Q: What does r2SCAN meta-GGA give for Au3Al in Immm?
A: The ρλ along the worst axis is 18.7 ×10⁻¹⁶ Ω m².

Task: estimate the r2SCAN meta-GGA result for tetragonal ZrVPt6 in P4/mmm, tetragonal.
Answer: ρλ along the worst axis 19.8 ×10⁻¹⁶ Ω m² and transport spin polarisation 10 %

Q: What does r2SCAN meta-GGA give for rhombohedral Ag7ScF12 in R-3, rhombohedral?
A: The ρλ along the worst axis is 806 ×10⁻¹⁶ Ω m² and the transport spin polarisation is -100 %.

Q: What does r2SCAN meta-GGA give for orthorhombic TiCoCu in Cmcm, orthorhombic?
A: The ρλ along the worst axis is 16.2 ×10⁻¹⁶ Ω m².